## Fe₂Pt₂O₇ [P-1, no. 2]
PBEsol+DMFT at 600 K with no U on the anions results
photon energy at which an insulator's DMFT absorption coefficient reaches 5 μm⁻¹: 1.2 eV
absorption coefficient at a wavelength of 633 nm from dynamical mean-field theory: 17.0 per μm
reflectance at a wavelength of 633 nm from dynamical mean-field theory: 29 %
theoretical paramagnetic bandgap Eg in the dynamical mean-field theory optics calculation: 0.7 eV
solar absorptance αs of a 200 nm thick film (DMFT): 77 %

## BiGaO₂ [I-4m2, no. 119]
r2SCAN results
ΔHf: -1.44 eV atom⁻¹

## Li₃PtGe₃ [P-4m2, no. 115]
linear response in PBEsol results
EPC constant λ: 0.33

## Zn3In20SnO32 [P-43m]
r2SCAN+rVV10 results
width of the transparency window above the lowest plasmon: 0.00 eV
hyperbolic bandwidth: 0.00 eV
chroma C*: 9
L*: 28
CIE a*: 5
CIELAB b*: -7

## Ca2Cu9Au [Cmmm]
r2SCAN results
ρph(300 K) along the best-conducting direction (r2SCAN): 4.85 μΩ cm
resistivity anisotropy ρ_max/ρ_min (r2SCAN): 1.99
phonon-limited resistivity at 77 K from the Ziman formula (r2SCAN): 1.21 μΩ cm
r2SCAN relative temperature coefficient of the electron-phonon resistivity, d(ln ρ)/dT, at 300 K: 0.356 % per K
Drude relaxation time at 300 K (r2SCAN): 18.7 fs
intraband plasma energy at the r2SCAN level: 6.13 eV

## Cu₂NiO₄ [C2/c, no. 15]
r2SCAN+U results
net spin moment: 0.00 μB/atom

## TlAgS₂ [I-42d, no. 122], temperature: 300
Boltzmann equation in PET-MAD, on a structure that the potential relaxed and DFT didn't results
coherence (tunnelling) conductivity normalised to total κL at 300 K (BTE, MLIP force constants): 8.00 %
proportion of heat-carrying phonon scattering due to 4-phonon interactions at 300 K (Peierls-Boltzmann equation, machine-learning force field): 38.0 %
phonon mean free path at 50% cumulative lattice thermal conductivity at 300 K (BTE, machine-learning potential): 43.0 nm
aa component of the lattice thermal conductivity tensor at 300 K (phonon Boltzmann equation, ML interatomic potential): 1.31 W/m-K
lattice thermal conductivity along the b axis at 300 K from the Boltzmann transport equation with a machine-learning potential: 1.31 W/m-K
lattice thermal conductivity along [001] at 300 K obtained by solving the BTE with MLIP force constants: 1.43 W/m-K

## Hf₂AsSe₂ [R-3m, no. 166]
r2SCAN+D4 results
volume per atom: 23.1 Å3/atom

## aluminum arsenate [Cmmm, no. 65], temperature: 300
r2SCAN results
κL,c(300 K) from DFT (r2SCAN) + phonon BTE: 69.33 W/m-K

## Sb₃Se₂ [C2/m, no. 12]
HSE06 results
theoretical VBM–CBM gap: 0.38 eV

## Rb₃Y₂ScSe₂S₄ [P-3m1, no. 164]
r2SCAN results
ΔHf: -2.06 eV atom⁻¹

## Y2Ru3Ge [R-3m]
r2SCAN, with independent particles results
film k at 365 nm: 2.71
refractive index n of the film at 365 nm: 2.32

## Be₃SiO₅ [P2₁, no. 4]
HSE06 results
theoretical direct band gap: 8.29 eV

## zirconium selenite [Pa-3, no. 205], window: 120 400
r2SCAN+rVV10 results
remark: with a line 77% as strong at 279 cm⁻¹
phonon frequency ω of the strongest Raman-active mode with 120 < ω < 400 cm⁻¹: 143 cm-1

## BaCdPbP2 [R-3m], temperature: 600, bands: hse06, carriers: holes, doping: 19
strained cells' stresses (r2SCAN) results
longitudinal elastic constant cl (input to AMSET): 74 GPa

## CuZnAuSiTe₄ [I-4, no. 82]
r2SCAN results
net spin moment: 0.00 μB/atom

## Sr₉O₇ [R-3m, no. 166]
PBEsol results
calculated density: 4.63 g cm⁻³
decomposition energy ΔEd (compound minus competing phases): 54 meV per atom
N(EF): 0.21 per eV per atom

## π-tin monosulfide, nonmagnetic calculation
r2SCANh results
ΔHf: -0.47 eV atom⁻¹
experiment: SnS (Pnma): formation enthalpy = -100 kJ/mol (298 K)

## Li₄SiB₂ [P-6m2, no. 187]
r2SCAN results
hyperbolic bandwidth: 0.95 eV
chroma C*: 7
L*: 83
CIE a*: -4
CIELAB b*: 6
smallest principal value of ħω_p: 2.66 eV

## zinc germanium nitride [I-42d, no. 122], temperature: 300, grain: 20
Boltzmann equation in PET-MAD, on a structure that the potential relaxed and DFT didn't results
mean phonon thermal conductivity κph at 300 K and 20 nm grain size from the Boltzmann transport equation with a machine-learned interatomic potential: 8.63 W/m-K

## CmVO₄ [I4₁/amd, no. 141]
Boltzmann equation in r2SCAN+U results
wave-like tunneling fraction of the lattice thermal conductivity at 300 K from the Boltzmann transport equation with r2SCAN+U: 3.67 %
average frequency-normalised phonon broadening at 300 K at the r2SCAN+U level: 2.1 %

## (110) B3 beryllium sulfide surface
r2SCAN results
γ_surf: 0.71 J/m2

## (10-10) nitrogen trifluoride surface [P6₃mc, no. 186]
r2SCAN+rVV10 results
ionization potential (IP): 9.00 eV

## Li₆Pd₅As [P-62m, no. 189]
r2SCAN results
volume per atom: 13.9 Å3/atom

## Zn₄Al₄Sb₃AsTe₄ [Pm, no. 6]
r2SCAN+rVV10 results
theoretical VBM–CBM gap: 1.61 eV

## K3NaZnP14 [P1]
r2SCAN results
volume per atom: 26.9 Å3/atom

## CoNiBe₂ [Fm-3m, no. 225]
r2SCAN results
ρph(300 K) along the best-conducting direction (r2SCAN): 3.37 μΩ cm
resistivity anisotropy ρ_max/ρ_min (r2SCAN): 1.00
phonon-limited resistivity at 77 K from the Ziman formula (r2SCAN): 0.25 μΩ cm
r2SCAN relative temperature coefficient of the electron-phonon resistivity, d(ln ρ)/dT, at 300 K: 0.446 % per K
Drude relaxation time at 300 K (r2SCAN): 39.5 fs
intraband plasma energy at the r2SCAN level: 6.06 eV

## BaLaScZrO₆ [P2₁, no. 4]
r2SCAN results
shear modulus μ: 85 GPa
Young's modulus (Y): 216 GPa

## BaCaFeN₂ [C2/m, no. 12]
r2SCAN results
shear modulus μ: 25 GPa
Young's modulus (Y): 66 GPa

## Fe₅IrB₂ [Amm2, no. 38]
a learned potential, on a structure that the potential relaxed and DFT didn't results
mean atomic volume of the structure optimised with a machine-learned potential and not with DFT: 10.33 Å3/atom
MLIP formation energy (MLIP-relaxed structure, no DFT relaxation): -0.152 eV atom⁻¹
machine-learned force field energy above the hull of competing phases (MLFF-optimised geometry, not optimised by DFT): 39 meV per atom

## Ba₂Sr₂AsPH₂ [P2₁, no. 4]
r2SCAN results
ion-clamped dielectric constant (r²SCAN): 6.71

## MgMn(CO₃)₂ [R-3, no. 148]
r2SCAN+U results
ΔHf: -2.08 eV atom⁻¹